First-principles data

[DD-PBE0 on HSE06 geometries] wurtzite GaN in P63mc, Cd on Ga's site next to Mn on Ga's site, charge 0, spin 3/2, about Cs symmetry, nucleus: Ga with 4 N at 1.94 to 1.97 Å, 3.17 Å from the atom with the most spin, mean of 2 alike: ⁶⁹Ga quadrupolar coupling constant C_Q = 7.66 MHz, N↑ − N↓ in the atom's Voronoi cell = 0.006 electrons